Computed values

Compound; Symmetry; Functional; Sizes of the largest moments within atomic spheres (Mn) [μB]
MnH₂CPO₆; C2/m; DFT-HSE06; 4.29